Calculated properties

At the PBEsol level, Bi₂Sc₆SbSe₃ (No. 12) shows a bulk modulus of 77 GPa.
According to rVV10, InGa3Se4 (P2/m) has a bulk modulus of 30 GPa.
At the PBEsol level, ZnIrY (No. 63) shows a bulk modulus of 130 GPa.
According to PBEsol, AlCo₂Mo (No. 123) has a bulk modulus of 236 GPa.
According to PET-MAD-S 1.6+D3(BJ) (machine-learned potential), AtCl₃ (No. 36) has a bulk modulus of 12 GPa.
According to PBEsol, Mg4ScZn5 (P4/mmm) has a bulk modulus of 60 GPa.
According to PET-OMat-S (machine-learned potential), AlCoIrHf (No. 216) has a bulk modulus of 188 GPa.
At the PBEsol level, Ru5Ni3 (P3m1) shows a bulk modulus of 290 GPa.
According to PET-OMAD-S (machine-learned potential), CuTiB (No. 63) has a bulk modulus of 174 GPa.
According to PBEsol, In₂RbCsO₂ (No. 8) has a bulk modulus of 24 GPa.
At the PBEsol level, InHf₄N (No. 10) shows a bulk modulus of 138 GPa.
According to MACE-MPA-0 (machine-learned potential), In₂Y₆C (No. 225) has a bulk modulus of 50 GPa.
At the PBEsol level, TlCs₄Cl₅ (No. 79) shows a bulk modulus of 15 GPa.
According to PET-OMat-S (machine-learned potential), Fe2Ni3Cu (P4/mmm) has a bulk modulus of 168 GPa.
At the LC-ωPBE level, Bi₄CaSrBa₂Li₄ (No. 12) shows a bulk modulus of 35 GPa.
At the LDA level, InAl2PSb2 (P3m1) shows a bulk modulus of 59 GPa.